DFT results

According to HSE, F on O's site in amorphous In-Zn oxide (In:Zn = 1:2) (at an O site originally bonded to Zn at 1.92 Å, Zn at 1.99 Å, Zn at 2.08 Å, In at 2.10 Å) (remark: a learned potential made the glass; not checked against measurements; one site in one model; one of its charges may have a lower form) has an E_c − ε(+/-) of -1.11 eV.
At the r²SCAN level, oxygen interstitial defect in a-In-Zn-O, In/Zn = 1/1 (at a site where it rests at charge 0 as a peroxide ion, with O bonded to Zn at 1.99 Å, Zn at 2.16 Å, In at 2.21 Å, and O bonded to Zn at 2.12 Å, Zn at 2.19 Å, In at 2.30 Å) (remark: a learned potential made the glass; not checked against measurements, and a related check on crystals missed; a single hole may be bound too weakly; one site in one model; includes a lasting rearrangement of the glass) shows an E_c − ε(0/-) of 0.32 eV, an E_c − ε(-/2-) of 0.56 eV and an ε(-/2-) − E_v of 0.43 eV.
According to DD-PBE0, interstitial O in amorphous In2O3 (at a site where it rests at charge 0 as a peroxide ion, with O bonded to In at 2.15 Å, In at 2.40 Å, and O bonded to In at 2.20 Å, In at 2.23 Å, In at 2.26 Å) (remark: a learned potential made the glass; not checked against measurements, and a related check on crystals missed; one site in one model) has an E_c − ε(0/2-) of 0.79 eV.
At the HSE level, O at an interstitial site in amorphous In-Ga-Zn oxide (In:Ga:Zn = 5:1:3 at. ratio) (site whose relaxed q = 0 state is a peroxy group, bonds in Å: first O to Zn 1.97 and In 2.35, second O to In 2.11 and 2.16) (remark: a learned potential made the glass; not checked against measurements, and a related check on crystals missed; a single hole may be bound too weakly; one site in one model) shows an E_c − ε(-/2-) of 1.01 eV and an ε(-/2-) − E_v of 1.03 eV.
According to r²SCAN, O at an interstitial site in amorphous InGaZnO4 formed by cooling at 270 K/ps (at a site where it rests at charge 0 as a peroxide ion, with O bonded to Ga at 1.84 Å, Zn at 2.01 Å, and O bonded to In at 2.13 Å) (remark: a learned potential made the glass; not checked against measurements, and a related check on crystals missed; the RPA puts such levels lower in energy; one site in one model) has an E_c − ε(0/2-) of 0.95 eV.
According to HISS, self-trapped holes (a peroxide at charge +2) in amorphous Ga-Zn oxide (Ga:Zn = 1:5) (within a few Å of an O site at E_V, original Zn–O bond distances 1.90/1.98/1.98/2.01 Å) (remark: a learned potential made the glass; not checked against measurements, and a related check on crystals missed; a single hole may be bound too weakly; one site in one model; includes a lasting rearrangement of the glass) has an E_c − ε(2+/+) of 1.71 eV, an E_c − ε(+/0) of 2.73 eV, an ε(2+/+) − E_v of 1.71 eV and an ε(+/0) − E_v of 0.69 eV.
According to HSE06 (relaxed in HSE06), O at an interstitial site in amorphous In-Ga-Zn oxide (In:Ga:Zn = 1:1:2 at. ratio) (at a site where it rests at charge 0 as a peroxide ion, with O bonded to Zn at 1.97 Å, In at 2.17 Å, and O bonded to Zn at 2.06 Å, Zn at 2.06 Å, Zn at 2.41 Å) (remark: a learned potential made the glass; not checked against measurements, and a related check on crystals missed; the RPA puts such levels lower in energy; one site in one model) has an E_c − ε(0/2-) of 0.82 eV.
According to DD-RSH-CAM, interstitial Ru (Ru(i)) in tetragonal perovskite BaTiO3 (remark: the perfect host is probably unstable at 0 K; a lower state may be missing; less sure for a partly filled d or f shell; this method missed its lab check) has an E_c − ε(+/0) of 0.50 eV.
According to r²SCAN, interstitial H in amorphous In-Sn-Zn oxide (In:Sn:Zn = 4:1:1) (150-atom sample no. 6) (remark: a learned potential made the glass; not checked against measurements; the RPA puts such levels lower in energy; the trap may ionise in a larger cell) has a (+1/-1) charge transition level below the conduction band minimum, between the most stable site of each charge state of -1.12 eV.
According to DD-RSH-CAM, Mg on the Mo site (Mg(Mo)) in molybdenite (MoS2) in P63/mmc (remark: the carriers may be the host's own) has an E_c − ε(-/2-) of 0.51 eV.
At the HISS level, O vacancy in amorphous In–Ga–Zn–O with a cation ratio In:Ga:Zn of 1:2:1 (171-atom supercell, sample 8) (remark: a learned potential made the glass; not checked against measurements) shows a (+2/0) charge transition level below the conduction band minimum, between the most stable site of each charge state of 0.39 eV.
At the DD-RSH-CAM level, Bi on the Si site (Bi(Si)) in sinoite (Si2ON2) (remark: spin-orbit coupling matters here, and is left out; a charge may not be stable; an unsure finite-size correction; the carriers may be the host's own; the host's gap may be too wide; this method missed its lab check) shows an E_c − ε(4-/5-) of 0.25 eV.